reaction Zr(CH3C(CH2)CH3)CpCl2* → ZrCpCl2* + CH3C(CH2)CH3* on Al-terminated D023-ZrAl3(110) by rev-vdW-DF2 -> breaking Zr-C bond distance at the TS 3.82 Å, ν_imag of the transition state (magnitude, slab frozen) 36 cm⁻¹, transition-state net Bader charge of the adsorbate -1.86 e, zero-point energy correction to the forward activation energy -0.01 eV